Simulation summary

crystal	system	functional	remark	result
bare Mo(110)	reaction MoO2(acac)2 → MoO(acac)2* + O* (MoO2(acac)2 = bis(acetylacetonato)dioxomolybdenum), 1.54 nm² cell	rev-vdW-DF2//r²SCAN+rVV10	not checked against measurements; a structure isn't fully relaxed; other bonds change too	reaction energy (from the separated reactants to the adsorbed products, with the surface annealed) -6.71 eV
cyclo[C(CHCH3)CHCHCHCH]* → cyclo[C(CHCH2)CHCHCHCH]* + H* on Ru(10-11)	-	rev-vdW-DF2	not checked against measurements	reaction energy (each species adsorbed separately) -0.44 eV
a-SiO2 with an OH site density of 4.1 sites/nm²	reaction O-H* + CoCp2 → O-Co(C5H5)* + CpH (CoCp2 = bis(cyclopentadienyl)cobalt) at a full inhibitor layer of (dimethylamino)trimethylsilane (bound by SiMe3(NMe2) + H* → SiC3H9* + C2H7N; 2.8 per nm²), lateral cell area: 1.45 nm²	HSE06-D3(BJ)//r²SCAN+rVV10	not checked against measurements; a spectator ligand has slipped on or left its metal; one patch of a glass that a learned potential made; the slab has a lower form	reaction energy (from the separated reactants to the adsorbed products) 2.44 eV
Si(100)-(2×1), with one Cl on each dimer atom	reaction PCl3 → PCl2* + Cl* (opening one of the surface's Si-Si bonds), 1.18 nm² cell	r²SCAN+rVV10	not checked against measurements	reaction energy (from the separated reactants to the adsorbed products) 1.09 eV
Cu(acac)2* → Cu(CH3C(O)CHC(CH2)O)(acac)* + H* on Cu(111)	acac: acetylacetonate	RPBE//rev-vdW-DF2	this method puts whole depositions too far uphill	reaction energy (each species adsorbed separately) 0.60 eV
the reaction MoOBr4* → MoBr4* + O* on Si-terminated hexagonal MoSi2(10-11)	-	optB88-vdW//rev-vdW-DF2	this method puts whole depositions too far uphill; the surface itself rearranges	reaction energy (each species adsorbed separately) -0.53 eV
Al(CH3)3Cl* + CoCl* → Al(CH3)2Cl* + Co(CH3)Cl* step on the (110) surface of CoAl with mixed Al/Co termination	-	rev-vdW-DF2	this method puts whole depositions too far uphill; the program warned about an electronic state	reaction energy (each species adsorbed separately) -0.59 eV
surface reaction CH3CH2CH2_ads → CH3CHCH2_ads + H_ads on single-crystal Rh(211)	-	r²SCAN+rVV10//rev-vdW-DF2	not checked against measurements; the slab's lower magnetic state isn't used	reaction energy (each species adsorbed separately) -0.60 eV